Computed values

We ran r2SCAN+rVV10 on the reaction GaCH3* → Ga* + CH3* (decomposition of an adsorbed fragment; the group's CH3 moves to a surface Ge atom that is bonded to its site) bridging neighbouring atoms of two dimers in one row (Si and Si) on otherwise clean Si0.5Ge0.5(001)-2×1, strained to the lattice of Si (−2.0%) (2.36 nm² cell) (remark: one random arrangement of the alloy; the reference surface relaxed to a lower form) and found that its TS distance between the C and Ge atoms that become bonded is 2.51 Å, its d(Ga–C) at the TS (bond cleaved) is 2.17 Å and its lower bound on the TS imaginary frequency is 246 1/cm.